Simulation summary

r2SCAN predicts that a neutral H vacancy in LuV31C31H [C2/m] (H-rich) has a formation energy E_f of 0.1 eV. r2SCAN+U predicts that the point defect Va_O^0 in Cs2CoTe3O12 [R-3m] (O-rich conditions) has a formation energy E_f of 1.2 eV. r2SCAN predicts that the point defect Va_N^0 in Hf3TaN2 [Cmcm] (N-rich conditions) has a formation energy E_f of 3.3 eV. r2SCAN+rVV10 gives the point defect Va_Pb^0 in Pb7SnTe8 [Fm-3m] (Pb-rich conditions) a formation energy E_f of 1.3 eV. r2SCAN gives the point defect Va_Ni^0 in W2NiPt3 [Pmmn] (Ni-rich conditions) a formation energy E_f of 2.1 eV. r2SCAN+U gives a neutral O vacancy in BaNiO3 [R-3m] (O-rich) a formation energy E_f of 0.5 eV. r2SCAN predicts that the point defect Va_Sc^0 in ordered Sc9Co4Ga2Ge0.5Si0.5 [P4/mmm] (Sc-rich conditions) has a formation energy E_f of 0.4 eV. r2SCAN+rVV10 predicts that the point defect Va_Se^0 in CsTaMoSe2S2 [Pmm2] (Se-rich conditions) has a formation energy E_f of 3.1 eV. r2SCAN gives the point defect Va_Pt^0 in VNiPt2 [I4/mmm] (Pt-rich conditions) a formation energy E_f of 2.6 eV. r2SCAN predicts that the point defect Va_N^0 in ordered Zr0.75Ti0.25N [R-3m] (N-rich conditions) has a formation energy E_f of 3.2 eV. r2SCAN gives the point defect Va_Cd^0 in ordered Mg0.5Cd0.5SiP2 [I-4] (Cd-rich conditions) a formation energy E_f of 3.4 eV. r2SCAN predicts that the point defect Va_O^0 in Cu3Ta7O19 [P63/m] (O-rich conditions) has a formation energy E_f of 4.6 eV.